Computed values

Compound & Space group & System & Theory & Deformation potential Ξ of the conduction band [eV] \\
\hline
InGa₂Sb₃ (indium gallium antimonide) & Cc & - & strained cells' levels (r2SCAN, without spin-orbit coupling) & 8.3 \\
Cu₂ZnGeSe₂S₂ & C2 & - & strained cells' levels (r2SCAN, without spin-orbit coupling) & 6.0 \\
ScAlCO & R-3m & temperature: 900, bands: hse06, carriers: electrons, doping: 19 & strained cells' levels (r2SCAN, without spin-orbit coupling) & 2.3 \\
CaSnI₄ (calcium tin iodide) & C2/m & - & strained cells' levels (r2SCAN, without spin-orbit coupling) & 1.9 \\
wurtzite-stannite Cu₂CdGeS₄ & - & - & strained cells' levels (r2SCAN, without spin-orbit coupling) & 6.1 \\
Bi₃InS₆ (bismuth indium sulfide) & R3m & - & strained cells' levels (r2SCAN, without spin-orbit coupling) & 4.6 \\
CuCd2GaTe4 & I-42m & - & strained cells' levels (r2SCAN, without spin-orbit coupling) & 5.8 \\
GaAlSnTe (gallium aluminum tin telluride) & Cc & - & strained cells' levels (r2SCAN, without spin-orbit coupling) & 2.7 \\
kesterite-type Ag₂ZnGeS₄ & - & - & strained cells' levels (r2SCAN, without spin-orbit coupling) & 5.5 \\
Ag2MgGeTe4 & I-4 & temperature: 900, bands: hse06, carriers: electrons, doping: 19 & strained cells' levels (r2SCAN, without spin-orbit coupling) & 3.2 \\
AgCd₂AlTe₄ (silver cadmium aluminum telluride) & I4̄2m & temperature: 300, bands: hse06, carriers: electrons, doping: 19 & strained cells' levels (r2SCAN, without spin-orbit coupling) & 5.5 \\
Cs₂AgBiCl₆ double perovskite & Fm3̄m & - & strained cells' levels (r2SCAN, without spin-orbit coupling) & 2.7 \\
Zn2GeSiAs4 & I-4 & - & strained cells' levels (r2SCAN, without spin-orbit coupling) & 4.2 \\
NaCuSe2 & P21/c & temperature: 600, bands: hse06, carriers: electrons, doping: 19 & strained cells' levels (r2SCAN, without spin-orbit coupling) & 1.3 \\
Tl2Hg3Te4 & C2/c & - & strained cells' levels (r2SCAN, without spin-orbit coupling) & 1.1 \\
Mg₂ZnTe₃ (magnesium zinc telluride) & Cc & - & strained cells' levels (r2SCAN, without spin-orbit coupling) & 4.7 \\